Within vdW-DF3-opt2, AgCu (space group P63/mmc) is found to have an average DOS within approximately ±0.2 eV of the Fermi level of 0.274 states/eV per atom and a mean magnitude of the group velocity on the Fermi surface of 8.033 10⁵ m/s.

Ba4Po3S (space group Pm-3m, cubic) was studied in DFT (r2SCAN), where its ρ equals 5.747 g cm⁻³, its mean NN distance equals 3.521 Å, its lattice parameter a equals 7.042 Å and its average distance from the Ba site to its 6 nearest neighbors equals 3.521 Å.

Na3LiSr2O4 (space group Cm) (-2% biaxial strain in the (100) plane) was studied in RS-DDH, where its calculated band gap equals 5.71 eV.

Within revTPSS, ordered Sr0.75Ca0.25NiC (space group I-42m, tetragonal) is found to have an average DOS within approximately ±0.4 eV of the Fermi level of 0.456 states/eV per atom.

ZnBiCl (space group Cmcm, orthorhombic) was studied in r2SCAN+D3(BJ)-ATM, where its ΔEf equals -0.58 eV/atom.

Within SevenNet-l3i5 (machine-learned potential), VRuPtAu (space group Pmmm, orthorhombic) (remark: doubtful: the cell and its end members may not have kept one structure) is found to have an energy relative to the composition-weighted average of VRuPt2 and VRuAu2 in their P4/mmm forms of 11.00 meV/atom.

CdBe4S2Se3 (space group Imm2, orthorhombic) (+1.5% uniaxial strain along [010]) was studied in DFT (r2SCAN) (remark: without LO-TO splitting), where its highest-frequency Γ mode without LO–TO splitting equals 592 1/cm.

Within hybrid DFT (HSE06), TiSiN2O (space group Cc, monoclinic) is found to have a calculated smallest direct gap of 3.768 eV.

Within PET-OMat-S (machine-learned potential), InGa2Te2 (space group R3m) is found to have a bulk modulus K of 31 GPa.

Within DFT (LDA), ordered In0.75Ga0.25 (space group Pm-3m, cubic) (on the lattice of Mg3Ga) is found to have an average DOS within approximately ±0.2 eV of the Fermi level of 0.434 states/eV per atom and a mean magnitude of the group velocity on the Fermi surface of 11.79 10⁵ m/s.

SrCdBiF (space group P4/nmm, tetragonal) (-2% uniaxial strain along [110]) was studied in DFT (PBEsol) (remark: without LO-TO splitting), where its highest-frequency Γ mode without LO–TO splitting equals 227 1/cm.

Within DFT (r2SCAN), In2CN2O2 (space group P6_3/mmc, hexagonal) (remark: doubtful) is found to have a harmonic mean of the directional hole effective masses of 1.409 m₀.

Within OFR2, Ag2In3Al3 (space group R32) is found to have a calculated band gap of 0.00 eV.

Within hybrid DFT (HSE06), V6Al2C (space group Immm, orthorhombic) is found to have an average volume per atom of 12.7 Å3/atom.

HfMn2Cu2Zn (space group Imm2, orthorhombic) was studied in LAK (remark: doubtful: it includes the strain energy of another functional's geometry), where its energy relative to the composition-weighted average of HfCu4Zn and HfMn4Zn in their F-43m forms equals 134.7 meV/atom.

Within hybrid DFT (HSE06), gallium(II) selenide (space group Fm-3m, cubic) (remark: without LO-TO splitting) is found to have a highest-frequency Γ mode without LO–TO splitting of 77 1/cm. In experiments on GaSe (ε, P-6m2), the highest zone-centre phonon is 307.8 cm⁻¹ (single crystal, 298 K, A1', highest Raman-active mode, Raman scattering).

Sr2CuZnO4 (space group P4/mmm, tetragonal) (+1% biaxial strain in the (001) plane) was studied in DFT (r2SCAN) (remark: without LO-TO splitting), where its highest-frequency Γ mode without LO–TO splitting equals 764 1/cm.

Within DFT (PBEsol), SrMgSi3 (space group I-4m2, tetragonal) is found to have a room-temperature resistivity of 39.5 micro-ohm cm.

Within rVV10, ordered Ti2Sn0.5Ge0.5AsTe2 (space group I-42m, tetragonal) (at 6 GPa) is found to have a lowest zone-center optical phonon frequency (negative if imaginary) of 66.78 1/cm.

RbAlSi (space group P-6m2, hexagonal) was studied in GAM, where its Debye temperature derived from elastic moduli equals 316.7 K.

Within DFT (PBEsol), Ag2ZnTiS2Te2 (space group Fmm2, orthorhombic) is found to have a lowest zone-center optical phonon frequency (negative if imaginary) of 22.17 1/cm.

Mo2WRu3Ni6 (space group C2/m, monoclinic) (-3.6% biaxial strain in the (001) plane) was studied in PET-OMat-S (machine-learned potential), where its average volume per atom equals 12.1 Å3/atom.

Ti5Pd (space group P4/mmm) was studied in DFT (r2SCAN), where its average volume per atom equals 16.7 Å3/atom.

Ga2SbS4 (space group I4/m, tetragonal) (+1.6% biaxial strain in the (001) plane) was studied in LAK (remark: doubtful: a missing or small moment may come from starting with too little spin, or none), where its average DOS within approximately ±0.2 eV of the Fermi level equals 0.689 states/eV per atom.

ReRhCoSi (space group F-43m) (on the lattice of MnRhCoSi) was studied in hybrid DFT (HSE06), where its average DOS within approximately ±0.2 eV of the Fermi level equals 0.248 states/eV per atom, its spin polarization P close to the Fermi level equals 65.13 % and its maximum local spin moment equals 1.983 Bohr magnetons.

ordered TiRh2Si0.5Ge0.5 (space group Cmmm, orthorhombic) (-0.75% biaxial strain in the (001) plane) was studied in DFT (PBEsol), where its maximum first-shell bond length around silicon equals 2.788 Å and its out-of-plane strain ε⊥ for the (001) orientation equals 0.462 %.

Y2ScAg (space group P4mm, tetragonal) was studied in DFT (LDA), where its average volume per atom equals 24.1 Å3/atom.

MnFeAl2 (space group P4/mmm) was studied in hybrid DFT (HSE06) (remark: doubtful: it relaxed to a cell whose proportions differ from the given one's by over 8%), where its average DOS within approximately ±0.2 eV of the Fermi level equals 0.283 states/eV per atom, its spin polarization P close to the Fermi level equals -33.56 %, its c11 equals -33.42 GPa, its c12 equals 160.8 GPa, its c13 equals 60.25 GPa and its c33 equals 140.3 GPa.

dinickel germanide (space group P6_3/mmc, hexagonal) (-1% biaxial strain in the (11-20) plane) was studied in hybrid DFT (HSE06), where its calculated band gap equals 0.00 eV.

MgHg2S3 (space group Cc, monoclinic) (+3.6% uniaxial strain along [010], other dimensions held) was studied in MACE-MPA-0 (machine-learned potential) (remark: without LO-TO splitting), where its highest-frequency Γ mode without LO–TO splitting equals 290 1/cm.

hexagonal zinc(II) selenide (-4.5% biaxial strain in the (10-10) plane, other dimensions held) was studied in DFT (PBEsol), where its static k value equals 9.1. Experiment gives unstrained ZnSe (zincblende, F-43m) a static permittivity of 9.2.

Rb3In2I5 (space group C2/m) was studied in DFT (r2SCAN) (remark: doubtful), where its harmonic mean of the directional hole effective masses equals 2.121 m₀.